First-principles data

r2SCAN+rVV10 predicts that HfTi2N3 in P4/nmm has a density of states N(E) averaged over approximately E_F ± 0.4 eV of 0.380 states/eV per atom.

vdW-DF-C09 gives a sheet of ScHCl in R-3m (2 layers) a density of states N(E) averaged over approximately E_F ± 0.2 eV of 0.207 states/eV per atom.